According to r2SCAN+rVV10, a Ge dangling bond with mixed back-bonding (two Si, one Ge) near SiO2-covered relaxed Si0.75Ge0.25(001) (1.4 Å into the Si0.75Ge0.25 from interface 1, total charge 0, reaction: Ge• + H2 → Ge-H + H) (remark: one path at one site in one model; the released atom ends up bonded, not free; the same calculation in HSE06 missed its lab check) has a transition-state energy, E_TS, with the bare neutral dangling bond and H2 in the gas phase as the energy zero of 1.42 eV, a relative energy of the final state (zero: separated neutral dangling bond and H2 gas molecule) of 0.56 eV and a reaction energy from isolated reactants to isolated products of 1.56 eV.

At the HISS level, an N(Si)2 dangling-bond defect near the Si(001)/Si3N4 interface (4.4 Å into the amorphous Si3N4 from interface 1, total charge 0, reaction: N• + H2 → N-H + H) (remark: one path at one site in one model; not checked against measurements) shows a transition-state energy, E_TS, with the bare neutral dangling bond and H2 in the gas phase as the energy zero of 0.71 eV and a reaction energy from isolated reactants to isolated products of -0.20 eV.

At the r2SCAN+rVV10 level, an As dangling bond (backed by two Ga) near the interface of Al2O3 on As-terminated GaAs(001) (0.7 Å into the GaAs from interface 1, the upper As-terminated (001) face of GaAs against Al2O3, total charge 0, reaction: As• + H2 → As-H + H) (remark: one path at one site in one model; a route with other bond changes is lower; the released atom ends up bonded, not free; not checked against measurements) shows a transition-state energy, E_TS, with the bare neutral dangling bond and H2 in the gas phase as the energy zero of 0.55 eV.

According to RPBE, a Ga dangling bond (backed by three N) near the interface of HfO2 on GaN(0001) (0.7 Å into the GaN from interface 1, the Ga face, (0001), of GaN against HfO2, total charge 0, reaction: Ga• + H2 → Ga-H + H) (remark: one path at one site in one model; the released atom ends up bonded, not free; a doubtful saddle; no saddle lies above both ends; not checked against measurements) has a transition-state energy, E_TS, with the bare neutral dangling bond and H2 in the gas phase as the energy zero of 1.56 eV.

At the r2SCAN+rVV10 level, a Ge dangling bond with mixed back-bonding (two Si, one Ge) near SiO2-covered relaxed Si0.5Ge0.5(001) (0.5 Å into the Si0.5Ge0.5 from interface 2, total charge 0, reaction: Ge• + H2 → Ge-H + H) (remark: one path at one site in one model; the released atom ends up bonded, not free; the same calculation in HSE06 missed its lab check) shows a transition-state energy, E_TS, with the bare neutral dangling bond and H2 in the gas phase as the energy zero of 0.84 eV, a relative energy of the final state (zero: separated neutral dangling bond and H2 gas molecule) of -0.08 eV and a reaction energy from isolated reactants to isolated products of 1.31 eV.

At the RPBE level, a dangling bond on a Ge atom back-bonded to two Ge and one Si, near the interface between SiO2 and unstrained Si0.25Ge0.75(001) (0.5 Å into the Si0.25Ge0.75 from interface 2, total charge 0, reaction: Ge• + H2 → Ge-H + H) (remark: one path at one site in one model; the released atom ends up bonded, not free; the same calculation in HSE06 missed its lab check) shows a transition-state energy, E_TS, with the bare neutral dangling bond and H2 in the gas phase as the energy zero of 1.16 eV, a relative energy of the final state (zero: separated neutral dangling bond and H2 gas molecule) of 0.41 eV and a reaction energy from isolated reactants to isolated products of 1.52 eV.

At the r2SCAN+rVV10 level, a C dangling bond (backed by three Si) near the interface of Al2O3 on 4H-SiC(0001) (1.0 Å into the 4H-SiC from interface 2, the C face, (000-1), of 4H-SiC against Al2O3, total charge 0, reaction: among the atoms of C• + H2, a step that breaks C-H and Al-H and forms C-H, Al-H and Al-H) (remark: one path at one site in one model; a more direct path may be much lower; an end point may not be fully relaxed; more than one step, with one saddle converged; the same calculation in HSE06 missed its lab check) shows a transition-state energy, E_TS, with the bare neutral dangling bond and H2 in the gas phase as the energy zero of 1.51 eV.

At the DFT (r2SCAN) level, an N dangling bond bonded to three Al in the Al2O3/Al0.25Ga0.75N(0001) interfacial region (1.1 Å into the Al0.25Ga0.75N from interface 2, the N face, (000-1), of Al0.25Ga0.75N against Al2O3, total charge 0, reaction: N• + H2 → N-H + H) (remark: one path at one site in one model; the H2 is bound to the site; the released atom ends up bonded, not free; a doubtful saddle; no saddle lies above both ends; not checked against measurements) shows a transition-state energy, E_TS, with the bare neutral dangling bond and H2 in the gas phase as the energy zero of 0.51 eV.

At the RPBE level, an N-Ga3 dangling bond near the polar GaN/Si3N4 interfaces (0.9 Å into the GaN from interface 2, the N face, (000-1), of GaN against Si3N4, total charge 0, reaction: N• + H2 → N-H + H) (remark: one path at one site in one model; the released atom ends up bonded, not free; no saddle lies above both ends; not checked against measurements) shows a transition-state energy, E_TS, with the bare neutral dangling bond and H2 in the gas phase as the energy zero of 1.20 eV.

At the HISS level, a silicon dangling bond with back bonds to two silicon atoms and one oxygen atom near the interface of HfO2/nitrided SiO2 on (001) silicon (0.4 Å into the Si from interface 4, the lower (001) face of Si against SiO2, total charge 0, reaction: Si• + H2 → Si-H + H) (remark: one path at one site in one model; the released atom ends up bonded, not free; more than one step, with one saddle converged; the same calculation in HSE06 missed its lab check) shows a transition-state energy, E_TS, with the bare neutral dangling bond and H2 in the gas phase as the energy zero of 0.97 eV.

At the RPBE level, a Ge dangling bond with three Ge back-bonds in the near-interface region of Ge(001) covered by HfO2 (0.7 Å into the Ge from interface 2, the lower (001) face of Ge against HfO2, total charge 0, reaction: Ge• + H2 → Ge-H + H) (remark: one path at one site in one model; the released atom ends up bonded, not free; an end point may not be fully relaxed; more than one step, with one saddle converged; not checked against measurements) shows a transition-state energy, E_TS, with the bare neutral dangling bond and H2 in the gas phase as the energy zero of 1.76 eV.

According to r2SCAN+rVV10, a Si dangling bond (backed by two C and one N) near the interface of nitrided SiO2 on 4H-SiC(11-20) (0.6 Å into the 4H-SiC from interface 2, total charge 0, reaction: Si• + H2 → Si-H + H) (remark: one path at one site in one model; a doubtful saddle; no saddle lies above both ends; the same calculation in HSE06 missed its lab check) has a transition-state energy, E_TS, with the bare neutral dangling bond and H2 in the gas phase as the energy zero of 0.74 eV.